| Formula | Space group | System | Method | Result |
|---|---|---|---|---|
| wurtzite-derived beryllium silicon nitride | - | (010) facet, 5.7 Å film | r²SCAN | surface energy 2.43 J/m2 |
| monoclinic indium vanadate | C2/m | Hf_In center (site 2 of 2), 1 in 4 | r²SCAN | net spin moment of the cell 1 μB; largest spin moment on one atom 0.374 μB |
| CoPdAs6 | C2/m | (110) facet, 8.9 Å film | LDA | density of states within about 0.2 eV of the Fermi level 0.348 states/eV per atom |
| Ba3Sr2Pd | Immm | (010) surface, 9.3 Å film | GGA-PBEsol | computed band gap 0.00 eV |